{"formula": "Bi2Cl5F", "sg": "I4/mmm, No. 139", "xc": "DFT-PBE", "volume [Å³ per atom]": 37.4}
{"formula": "Th (110) surface", "sg": "Fm-3m, No. 225", "case": "10.5-Å-thick slab", "xc": "DFT (r2SCAN)", "calculated band gap [eV]": 0.00, "expt.": "bulk Th (Fm-3m): band gap = 0 eV (a metal, no gap)"}